Simulation summary

a 2-atom Ni cluster on α-cristobalite SiO2(101) with 2.4 OSiMe3 and 2.4 OH per nm², lowest form found, unreacted with the surface
functional: r2SCAN+rVV10
remark: this method missed its lab check; an atom lies within the surface; rests on an intact structure that is metastable against reacting with the surface
energy per atom relative to the bulk metal: 2.97 eV
binding energy per atom against free atoms (positive if bound): 1.88 eV

monoclinic HfO2, complex of a Sr atom occupying a Hf lattice site and a S atom occupying an O lattice site, charge -2, on the O site with 3 Hf at 2.04 to 2.14 Å, atom: S with 4 Hf at 2.39 to 3.17 Å, 7 O at 2.64 to 2.98 Å and 1 Sr at 2.77 Å, part of the defect
functional: PBEsol ΔSCF on r2SCAN geometries
remark: such values missed their lab check, which had only other elements
core-level S 2p binding-energy shift (relative to S on O's site at charge 0): -0.58 eV

hydroxylated α-Al2O3(0001) surface bearing 15.3 bridging OH per nm², reaction O-H* + Sn(tBu)(NMe2)3 → O-Sn(tBu)(NMe2)2* + HNMe2 (first ligand exchange), simulation box cross-sectional area: 1.37 nm2
functional: RPBE//r2SCAN+rVV10
remark: not checked against measurements; includes a rearrangement after desorption; other bonds change too
desorption energy of the gaseous product: -1.63 eV

Zn at the Cu(111)/Ta-terminated rock-salt TaN(111) coincidence interface, one solute atom per 0.72 nm², with TaN strained -2.3% and -2.3% to fit a 13:9 surface-cell match at 13.9° rotation
functional: GGA-PBEsol
remark: not checked against measurements; an idealized interface, with no sites tried inside the TaN; the partner has distorted
segregation energy from a substitutional site in bulk Cu (negative if bound) (most stable site): -0.07 eV

a single Co adatom on one layer of pseudomorphic Ru on Pt(111)
functional: transition-state theory on RPBE with PBEsol's prefactor
remark: not checked against measurements; the added element's arrangement is assumed
rate per path of hopping in the easiest direction (25 °C): 1.6e+07 s⁻¹
rate per path of hopping in the easiest direction (100 °C): 1.9e+08 s⁻¹
rate per path of hopping in the easiest direction (250 °C): 3.3e+09 s⁻¹
rate per path of hopping in the easiest direction (400 °C): 1.6e+10 s⁻¹

bare Ir(111), band of the antisymmetric B-F stretch of F bonded to B (one mode per cell) at the reacting site before the step F* + BF2* → BF3 (earlier: BF3 dissociates at its bond to F), 1.0 nm² cell
functional: r2SCAN+rVV10
remark: not checked against measurements
infrared intensity (per cell, field normal to the surface): 0.0 km/mol

hexafluorobutadiene adsorbed on Si(111), with one Cl on each top Si atom, molecular adsorption, coverage 0.87 nm⁻²
functional: HSE06-D3//r2SCAN+rVV10
remark: not checked against measurements
adsorption energy (negative if bound): -0.27 eV

gas-phase ligand-exchange reaction TaHBr4 + AlH3 → TaH2Br3 + AlH2Br
functional: PBE0-D3(BJ)//ωB97X-D3(BJ)
remark: not checked against measurements
reaction enthalpy at 298 K: -17.8 kJ/mol

tin substituting for gallium near the interface of amorphous HfO2 on amorphous InGa3Zn2O8, 0.4 Å into the amorphous InGa3Zn2O8 from interface 2, at a site bonded to 4 O, Fermi level at the VBM of amorphous InGa3Zn2O8, against grey Sn and α-Ga
functional: r2SCAN meta-GGA
remark: one site in one model; not checked against measurements
formation energy (charge +1): 0.07 eV

amorphous gallium-zinc oxide (2:1 Ga:Zn), O atom (bonded to 3 Ga; 3.89 Å from the defect) at an O vacancy holding one H (charge +1; as H on metal; the missing O was bonded to 2 Ga and 1 Zn; nearest metals Ga at 1.7 Å, Zn at 1.8 Å, Ga at 3.0 Å, Zn at 3.3 Å and Ga at 3.5 Å)
functional: r2SCAN meta-GGA
remark: not checked against measurements; a learned potential made the glass; without the cell's charged background, about 0.2 eV higher per unit of positive charge; with the core hole its sign may differ
initial-state O 1s binding-energy shift (relative to its element's mean in the defect-free film): -0.09 eV
initial-state O 1s binding-energy shift (relative to the same atom without the defect): -0.17 eV

(0001) surface of β-Si3N4 bearing 6.0 NH2 and 6.0 NH per square nanometer, band of the Hf-N stretch of NH2 bonded to Hf (mixed with the motion of the slab's own bonds; the higher in wavenumber of 2 such; one mode per cell) at the reacting site before the step N-HfCl(NH2)2* + NH3 → N-Hf(NH2)3* + HCl (earlier: HfCl4 binds at N-H and loses Cl as HCl, then NH3 replaces the grafted group's Cl with NH2, releasing HCl (twice)), computational cell 1.5 nm² in area
functional: rev-vdW-DF2
mean length of the stretching bonds: 2.088 Å

Ca-site-substituted CaTiO3 in the perovskite structure (1 Cd per 8 f.u.), σ = 0, SG Pm, apc ≤ bpc ≤ cpc
functional: DFT-LDA
remark: the same calculation in PBEsol on the r2SCAN+rVV10 structure missed its lab check
optical permittivity along a: 6.38
optical permittivity along b: 6.41
optical permittivity along c: 6.28

bare TiN(100), ordered monolayer of the sulfonic acid C18H38O3S (R-SO3H → RSO3* + ½ H2, R = octadecyl), 3.74 molecules per nm², 1 per cell
functional: r2SCAN+rVV10 on rev-vdW-DF2 geometries
remark: this kind of calculation missed its lab check; such changes were mostly too negative
change in work function on coating: 1.22 eV

dissociation of adsorbed CH3CH2I into CH2CH2I* and H* on Ru(0001) bearing 1.3 hexafluoroacetylacetonate per nm², 1.59 nm² cell, hfac: hexafluoroacetylacetonate
functional: r2SCAN+rVV10//rev-vdW-DF2
remark: the same calculation in rev-vdW-DF2 missed its lab check on clean surfaces' barriers; a reactant or product has no intact minimum; further bonds break past the saddle
activation barrier from the adsorbed reactant: 0.29 eV

reaction Ni(dmap)2* → Ni(CH3N(CH3)CH2C(CH3)O)(dmap)* + H* on Al-terminated Ni2Al3(10-11), dmap: 1-dimethylamino-2-propoxide
functional: r2SCAN+rVV10//rev-vdW-DF2
remark: this method puts whole depositions too far uphill; a bond is so stretched that an adsorbate may be little more than its pieces
reaction energy (each species adsorbed separately): 0.25 eV

the gas-phase dissociation CoF(iPr-amd)⁻ → CoF⁻ + iPr-amd, iPr-amd: N,N'-diisopropylacetamidinato
functional: ωB97M-V//ωB97X-D3(BJ)
remark: not checked against measurements
dissociation energy at 0 K: 3.36 eV